Task: estimate the HSE06, of the electrons alone, at long wavelengths result for La6MgO20P4 (space group #2).
Answer: refractive index 1.803 and birefringence 0.031

Task: estimate the r2SCAN, of the electrons alone, at long wavelengths result for the praseodymium neodymium fluoride PrNdF6 (space group #150).
Answer: refractive index 1.645 and birefringence 0.015

Q: What does r2SCAN, of the electrons alone, at long wavelengths give for ordered YGa0.5Al0.5O3 (space group #14)?
A: The refractive index is 1.997 and the birefringence is 0.032.

Task: estimate the r2SCAN, of the electrons alone, at long wavelengths result for Bi2GeTeO8 (space group #2).
Answer: refractive index 2.279 and birefringence 0.102

Task: estimate the r2SCAN, of the electrons alone, at long wavelengths result for ScSeS (space group #2).
Answer: refractive index 3.087 and birefringence 0.723

Task: estimate the r2SCAN, of the electrons alone, at long wavelengths result for AgYBa2O3Te (space group #113).
Answer: refractive index 2.297 and birefringence 0.068

Task: estimate the r2SCAN, of the electrons alone, at long wavelengths result for Cd14GeTe16 (space group #25).
Answer: refractive index 2.853 and birefringence 0.064

Q: What does r2SCAN, of the electrons alone, at long wavelengths give for the strontium calcium oxide SrCa2O3 (space group #164)?
A: The refractive index is 1.881 and the birefringence is 0.001.

Q: What does HSE06, of the electrons alone, at long wavelengths give for PbBi6O20P4 (space group #2)?
A: The refractive index is 2.017 and the birefringence is 0.057.

Task: estimate the r2SCAN, of the electrons alone, at long wavelengths result for NdTbGaAlO6 (space group P-1).
Answer: refractive index 2.040 and birefringence 0.038